DFT results

| formula | symmetry | functional | calculated band gap [eV] |
|---|---|---|---|
| TlMnVBr₆ | #5 | HSE06 hybrid DFT | 1.71 |
| BaHBr | #129 | HSE06 hybrid DFT | 4.10 |
| KAgPo | P4/nmm | HSE06 hybrid DFT | 0.79 |
| RbBaTaO4 | P21/m | HSE06 hybrid DFT | 5.18 |
| C₅H₆OS | #19 | r2SCAN+rVV10 | 3.67 |
| Rb5NaF6 | C2/m | HSE06 hybrid DFT | 7.60 |
| V₆IrGa | #38 | r2SCAN meta-GGA | 0.00 |
| RbV2SbO8 | C2/m | HSE06 hybrid DFT | 4.36 |